First-principles data

Task: estimate the r2SCAN+rVV10 result for Al₃SbSe₄ (space group No. 11).
Answer: volume 27 Å³/atom

Q: What does r2SCAN give for LuRe₂(100) (space group No. 227)?
A: The surface energy is 2.9 J/m2.

Task: estimate the r2SCAN result for lithium zinc silicate (Li₂ZnSiO₄) (space group No. 7).
Answer: calculated least direct gap 4.79 eV

Q: What does r2SCAN give for Li₃Cr₂Os₃O₁₂ (space group No. 146)?
A: The formation energy is -1.7 eV/atom.